First-principles data

Calculations on a freestanding Hf0.5Zr0.5O2 membrane with (110) faces and 8 cation layers, derived from the tetragonal P42/nmc polymorph (indexed on a 3.6 × 3.6 × 5.2 Å cell, Hf and Zr in alternate planes, in-plane lattice relaxed, with areas as cut, bare) with r²SCAN+rVV10 (remark: not checked against measurements; the k-mesh can miss a band edge) yield an electron affinity (from the bulk band edge, mean of both faces) of 3.48 eV. Calculations on an unsupported (010) nanosheet comprising 6 cationic layers of orthorhombic Pca21-ZrO2 (polar axis: c, adsorbate: O as peroxide, atoms added per face per cell: 2, cell area: 27 Å²) with one-shot HSE06 on r²SCAN+rVV10 orbitals and geometries (remark: not checked against measurements; the k-mesh can miss a band edge) yield an electron affinity (from the bulk band edge, mean of both faces) of 4.45 eV.